Simulation summary

crystal	symmetry	functional	energy of formation [eV/atom]
GaRbSe3	P21/c	r²SCAN+rVV10	-0.9